RaCuAl$_4$Si$_2$ (space group R$\bar{3}$m); DFT-r2SCAN; magnetic moment per atom: 0.00 Bohr magnetons per atom
La2Ce2O7 (space group Fd-3m); r²SCAN+rVV10; magnetic moment per atom: 0.00 Bohr magnetons per atom
CsBaHf$_4$Sb$_4$N$_2$ (space group P4/mmm); DFT-r2SCAN; magnetic moment per atom: 0.00 Bohr magnetons per atom
Hf$_8$Cu$_5$Pb$_2$ (space group Cmmm); SCAN; magnetic moment per atom: 0.00 Bohr magnetons per atom
Rb$_{16}$PbTi$_{15}$O$_{40}$ (space group Cm); r²SCAN+U; magnetic moment per atom: 0.00 Bohr magnetons per atom
Cd$_2$TaF$_6$ (space group P$\bar{1}$); r²SCAN+rVV10; magnetic moment per atom: 0.00 Bohr magnetons per atom
Y2ThNi2 (space group Pnnm); DFT-r2SCAN; magnetic moment per atom: 0.16 Bohr magnetons per atom
MgBeGeO$_4$ (space group Pnma); r²SCANh; magnetic moment per atom: 0.00 Bohr magnetons per atom